Computed values

Task: estimate the PBEsol+DMFT result for ZrMo2Se8 in P-3m1.
Answer: maximum PM-phase persistent d-shell moment 0.000 μB and maximum equal-time d-shell moment 1.756 μB

Q: What does PBEsol+DMFT give for tetragonal Y-Pt-Ni compound Y2PtNi in #123?
A: The maximum PM-phase persistent d-shell moment is 0.087 μB, the maximum equal-time d-shell moment is 1.020 μB and the QP mass enhancement is 1.134.

Task: estimate the PBEsol+DMFT result for trigonal NiSe2 (nickel diselenide) in #164 (+2.4% biaxial strain parallel to (0001)).
Answer: maximum PM-phase persistent d-shell moment 0.095 μB, maximum equal-time d-shell moment 1.082 μB and QP mass enhancement 1.167

Q: What does PBEsol+DMFT give for Co4AlIn2Ge in Pmmm (+1.5% biaxial strain in the (001) plane)?
A: The maximum PM-phase persistent d-shell moment is 0.411 μB, the maximum equal-time d-shell moment is 1.406 μB and the QP mass enhancement is 1.765.

Q: What does PBEsol+DMFT give for tetragonal LaRu2Zn2C (lanthanum ruthenium zinc carbide) in #123?
A: The maximum PM-phase persistent d-shell moment is 0.083 μB, the maximum equal-time d-shell moment is 1.469 μB and the QP mass enhancement is 1.085.

Q: What does PBEsol+DMFT give for orthorhombic WMoTe4 (tungsten molybdenum telluride) in #35?
A: The maximum PM-phase persistent d-shell moment is 0.025 μB and the maximum equal-time d-shell moment is 1.778 μB.

Task: estimate the PBEsol+DMFT result for monoclinic WV2S2Se4 in #8 (keeping the WMo2S2Se4 lattice).
Answer: maximum PM-phase persistent d-shell moment 0.546 μB, maximum equal-time d-shell moment 1.866 μB and QP mass enhancement 1.441

Task: estimate the PBEsol+DMFT result for tetragonal Ti-V-Al compound TiVAl2 in #123.
Answer: maximum PM-phase persistent d-shell moment 0.296 μB, maximum equal-time d-shell moment 1.882 μB and QP mass enhancement 1.326